Q: What does ωB97M-V/SMD//B3LYP-D4 with no outer waters give for [Ti(H2O)6]3+ (solvent: water) (octahedral coordination, spin doublet)?
A: The Wiberg bond index between titanium and the aqua ligand is 0.42.